* barium magnesium silicide BaMg$_{6}$Si$_{2}$ in C2/m, #12: r²SCAN D$_{calc}$ 2.53 g/cc, energy above the lowest-energy combination of other phases 97 meV atom⁻¹, cohesive energy of the solid 2.54 eV per atom, Fermi-level density of states 0.25 per eV per atom
* rubidium strontium bismuth oxide RbSr$_{2}$BiO$_{5}$ in Pnma, #62: r²SCAN D$_{calc}$ 5.74 g/cc, energy above the lowest-energy combination of other phases 28 meV atom⁻¹, cohesive energy of the solid 4.38 eV per atom